Simulation summary

[BLYP] (010) LaSrO4 surface [Cm], 8.1 Å thick film (remark: doubtful: it includes the strain energy of another functional's geometry): surface energy γ = 0.71 J m⁻²
[HSE12s] (101) Ga5YLa4 surface [P4/mmm], 3.6 Å thick film (remark: doubtful: it includes the strain energy of another functional's geometry): surface energy γ = 1.11 J m⁻²
[HSE06] (100) ordered In0.2Al0.8As0.6Sb0.4 surface [C2], 14.1 Å thick film: surface energy γ = 1.17 J m⁻²
[r2SCAN+SOC] MgCu2SiS2Se2 [Fmm2], (110) surface, 8.3 Å film (remark: doubtful: it includes the strain energy of another functional's geometry): surface energy γ = 0.76 J m⁻²